Computed values

Y10C3Bi4 (#139) was studied in r2SCAN+rVV10, where its elastic stiffness constant C11 equals 157 GPa, its elastic stiffness constant C12 equals 33.5 GPa, its elastic stiffness constant C13 equals 35.4 GPa, its elastic stiffness constant C33 equals 152 GPa, its elastic stiffness constant C44 equals 28.0 GPa and its elastic stiffness constant C66 equals 47.1 GPa.
Within DFT-r2SCAN, Ag7IrF12 (P-1) is found to have an elastic stiffness constant C11 of 59.6 GPa, an elastic stiffness constant C12 of 42.2 GPa, an elastic stiffness constant C13 of 35.7 GPa, an elastic stiffness constant C22 of 56.5 GPa, an elastic stiffness constant C23 of 43.2 GPa and an elastic stiffness constant C33 of 58.0 GPa.
GaV2O5 (#2) was studied in r2SCAN+U, where its elastic stiffness constant C44 equals 67.1 GPa, its elastic stiffness constant C55 equals 70.7 GPa, its elastic stiffness constant C66 equals 109 GPa, its elastic stiffness constant C14 equals 15.0 GPa, its elastic stiffness constant C15 equals -0.9 GPa and its elastic stiffness constant C16 equals 1.0 GPa.
Within DFT-r2SCAN, NdNiGe2 (Cmcm) is found to have an elastic stiffness constant C44 of 68.5 GPa, an elastic stiffness constant C55 of 54.3 GPa and an elastic stiffness constant C66 of 64.5 GPa.
TiNb2Mo3 (#65) was studied in DFT-r2SCAN, where its elastic stiffness constant C44 equals 33.5 GPa, its elastic stiffness constant C55 equals 27.3 GPa and its elastic stiffness constant C66 equals 84.6 GPa.
Cu3InTe4 (#115) was studied in r2SCAN+rVV10, where its elastic stiffness constant C11 equals 87.0 GPa, its elastic stiffness constant C12 equals 36.1 GPa, its elastic stiffness constant C13 equals 52.0 GPa, its elastic stiffness constant C33 equals 68.8 GPa, its elastic stiffness constant C44 equals 19.7 GPa and its elastic stiffness constant C66 equals 7.3 GPa.
Within DFT-r2SCAN, Sc2Si9B36C (#8) is found to have an elastic stiffness constant C44 of 164 GPa, an elastic stiffness constant C55 of 162 GPa, an elastic stiffness constant C66 of 106 GPa, an elastic stiffness constant C15 of -6.0 GPa, an elastic stiffness constant C25 of -0.9 GPa and an elastic stiffness constant C35 of 34.5 GPa.
Within r2SCAN+U, Sr2FeWO6 (#14) is found to have an elastic stiffness constant C46 of -2.9 GPa.